First-principles data

According to HSE06-D3(BJ)//r²SCAN+rVV10, the reaction NH2* → NH2(g) (desorption of a radical) at a surface Si atom on otherwise H-covered 4H-SiC(11-20) (a neighbouring C bears H, 1.07 nm² cell) (remark: not checked against measurements) has a calculated desorption energy of 4.61 eV.

According to rev-vdW-DF2//r²SCAN+rVV10, the reaction CH3* → CH3(g) (desorption of a radical) at a surface As atom on otherwise clean GaAs(001)-c(4×4)β (a neighbouring As bears nothing, the dimer is the middle one of its block, 1.28 nm² cell) (remark: not checked against measurements) has a calculated desorption energy of 1.34 eV.